{"formula": "cubic Y₂O₃", "sg": "Ia3̄", "case": "zirconium-for-yttrium substitution (ZrY), charge +1, on the Y site with 6 O at 2.25 to 2.33 Å", "xc": "r²SCAN", "remark": "such values missed their lab check, which had only other elements", "initial-state Y 3d binding-energy shift from the perfect crystal (mean over 6 atoms 3.5 Å from the defect's centre) [eV]": 0.34, "initial-state Y 3d binding-energy shift from the perfect crystal (one atom 4.0 Å from the defect's centre) [eV]": 0.28}